DFT results

[PBEsol] La₄PdAg₃ in No. 123: density of states within about 0.4 eV of the Fermi level = 1.018 states/eV per atom
[HSE06] (010)-oriented BaPd₂Al₅ surface in No. 71, slab thickness = 18.3 Å: work function = 3.37 eV
[HSE06] CeRuSn in C2/m, (010) surface, 9.5 Å film: calculated band gap = 0.00 eV
[r2SCAN] Fe4Ni5 in Immm, (010) surface, 13.2 Å film (remark: doubtful: a label or description may not fit the structure that was computed): surface energy = 2.59 J/m2
[HSE06] (110)-oriented Fe₃CoNi surface in No. 99, slab thickness = 5.2 Å: net moment = 2.39 μB/atom
[LDA] Bi₂Te₃ in No. 62: hole mass (harmonic mean over directions) = 0.196 m_e; vs measured: Bi2Te3 (R-3m): hole mass = 0.21 m_e (300 K)
[N12-SX] (100)-oriented K₄AgCl₅ surface in No. 79, slab thickness = 4.8 Å: calculated smallest direct gap = 4.625 eV
[r2SCAN+D3(BJ)] (100)-oriented V₅Pd surface in No. 12, slab thickness = 17.7 Å: density of states within about 0.2 eV of the Fermi level = 0.909 states/eV per atom
[r2SCAN] NbTi₂Si₂C₅ in No. 156, germanium-on-carbon substitution (Ge_C) (next to 3 Si and 1 Ti), on 1 of 15 sublattice sites: substitution energy = 1.60 eV
[r2SCAN] La7LuSi8O28 in P1: energy of formation = -3.42 eV/atom
[r2SCAN] (110)-oriented CsCaBr₃ surface in No. 63, slab thickness = 12.4 Å: mean distance to the nearest neighbour = 2.989 Å, distance between the film's outermost nuclei = 11.11 Å, shortest distance between two atoms = 2.758 Å
[PET-OMat-S (machine-learned potential)] Pb8Se5STe2 in F222: energy of formation = -0.51 eV/atom